{"formula": "PNO", "sg": "Cc", "xc": "r2SCAN", "V/N [Å3/atom]": 12.5}
{"formula": "Ba₂Ni₃PtP₈", "sg": "P4̄m2", "xc": "SevenNet-l3i5 (machine-learned potential)", "enthalpy of formation [eV/atom]": -0.71}
{"formula": "Ti₂Pd₂GeSi", "sg": "Pmc2₁", "xc": "r2SCAN", "VRH shear modulus G [GPa]": 84.31, "aggregate Young's modulus Y (VRH) [GPa]": 217.1, "Hill-averaged Poisson ratio": 0.288, "aggregate compressional wave velocity VP [km s⁻¹]": 6.138, "transverse acoustic velocity vT in polycrystalline form [km s⁻¹]": 3.351, "Debye temperature from elastic constants [K]": 450.3}
{"formula": "B₄NP₂As", "sg": "P3m1", "case": "at 10 GPa", "xc": "r2SCAN", "unit-cell edge length a [angstrom]": 3.058, "lattice parameter c [angstrom]": 10.13, "calculated density [g cm⁻³]": 3.931, "mean NN distance [angstrom]": 1.809, "shortest P–X distance (X in the first shell) [angstrom]": 1.885, "distance from P to its farthest first-shell neighbor [angstrom]": 1.942}
{"formula": "MgBeZn₂Se₄", "sg": "I4̄2m", "xc": "HSE06", "effective mass of electrons [m_0]": 0.17}
{"formula": "RbPbRhF₆", "sg": "F4̄3m", "case": "at 4 GPa", "xc": "LDA", "V/N [Å3/atom]": 12.9}
{"formula": "LiIn2Te3I", "sg": "Cm", "xc": "PBEsol", "effective mass of electrons [m_0]": 0.20}
{"formula": "Sr2VO3", "sg": "C2/m", "xc": "LDA", "remark": "doubtful: it includes the strain energy of another functional's geometry", "enthalpy of formation [eV/atom]": -2.56}
{"formula": "TiRu₆Si₅", "sg": "Cmmm", "xc": "MACE-MPA-0 (machine-learned potential)", "lowest Γ-point phonon frequency excluding acoustic modes (imaginary reported as negative) [cm⁻¹]": 108.3}
{"formula": "NpIr₂Si₂", "sg": "P4/nmm", "xc": "PET-OMat-S (machine-learned potential)", "remark": "not the ground state", "lowest Γ-point phonon frequency excluding acoustic modes (imaginary reported as negative) [cm⁻¹]": 60.72}
{"formula": "Ca₂Ti₂SnO₈", "sg": "C2/m", "xc": "PBEsol", "calculated minimum vertical band gap [eV]": 3.192}
{"formula": "C₈H₁₀P₂", "sg": "P2₁/c", "xc": "HSE06+D3(BJ)", "calculated minimum vertical band gap [eV]": 4.567}
{"formula": "Sc₃CuO", "sg": "Cmcm", "case": "at 3 GPa", "xc": "SOGGA", "N(E) within ~0.2 eV of EF [states/eV per atom]": 0.863}
{"formula": "ZnInAlSeTe₃", "sg": "P1", "xc": "MACE-MPA-0 (machine-learned potential)", "B0 [GPa]": 33}
{"formula": "Ca₂CuGe₂", "sg": "C2/m", "xc": "r2SCAN", "V/N [Å3/atom]": 21.3}
{"formula": "Y₂Mo₂O₇ pyrochlore", "case": "+1.6% uniaxial strain along [001], other dimensions held", "xc": "r2SCAN", "mean NN distance [angstrom]": 2.088, "shortest Y–X distance (X in the first shell) [angstrom]": 2.237, "distance from Y to its farthest first-shell neighbor [angstrom]": 2.488}